Calculated properties

PET-OMat-S (machine-learned potential) gives ZrMoN2 (P312) a bulk modulus of 268 GPa.

DFT-PBEsol gives BaCoCu2O4 (P4/mmm) a bulk modulus of 81 GPa.